compound & space group & case & method & result \\
\hline
Zr2Au & I4/mmm & (101) surface, 9.4 Å film & PBEsol & E$_{vac}$ − E$_F$ 3.3 eV \\
BeAl2O4 & P21/m & - & r2SCAN & average electron effective mass 0.45 m_0 \\